DFT results

crystal	case	method	remark	result
clean Cu(111) surface	reaction CoCp(CO)2 → Co(C5H5)(CO)* + CO* (CoCp(CO)2 = dicarbonyl(cyclopentadienyl)cobalt) at a full inhibitor layer of acetylacetone (enol) (bound by Hacac → C5H7O2* + ½ H2; 2.7 per nm²), 1.48 nm² periodic slab model	r²SCAN+rVV10	not checked against measurements; the inhibitors move aside, over an unknown barrier	ΔE_rxn (separated reactants → adsorbed products) -0.93 eV
distorted bare cubic TaN(100) surface	reaction Ru(EtCp)(NC4H4) → Ru(EtCp)* + NC4H4* (Ru(EtCp)(NC4H4) = (ethylcyclopentadienyl)(pyrrolyl)ruthenium), 1.54 nm² supercell, gas pressure 10 Pa	transition-state theory on optB88-vdW//r²SCAN+rVV10	r2SCAN+rVV10 missed its lab check on sticking probabilities; a higher saddle may lie on the way; a structure isn't fully relaxed; its electronic state is in doubt; the ideal slab's distortion is peculiar to this cell	log10(k_rev/s⁻¹) at 250 °C 5.8